Calculated properties

formula & symmetry & system & functional & remark & top zone-centre optical mode [1/cm] \\
\hline
CaF2-type CoSi$_{2}$ & - & - & GFN1-xTB (tight binding) & without LO-TO splitting & 336 \\
cubic ordered Ba$_{0.5}$Sr$_{0.5}$Hf$_{0.5}$Ti$_{0.5}$O$_{3}$ & F-43m, cubic & -1.5% (001) biaxial strain & PBEsol & without LO-TO splitting & 854 \\
monoclinic YInN$_{2}$ & C2/m, monoclinic & - & PET-OMAD-S (machine-learned potential) & without LO-TO splitting & 591 \\
tetragonal LaCuOSe & P4/nmm, tetragonal & same cell size and shape as LaCuOS & PBEsol & without LO-TO splitting & 469 \\
cubic LuHg & Pm-3m, cubic & same cell size and shape as LuAu & PBE & without LO-TO splitting & 102 \\
wurtzite MgTe & - & wurtzite input cell & PBEsol & without LO-TO splitting & 260 \\
rhombohedral YInGa$_{2}$O$_{6}$ & R3, rhombohedral & - & MACE-MPA-0 (machine-learned potential) & without LO-TO splitting & 604 \\
MnSnNSb & P3m1 & - & MACE-MPA-0 (machine-learned potential) & without LO-TO splitting & 496 \\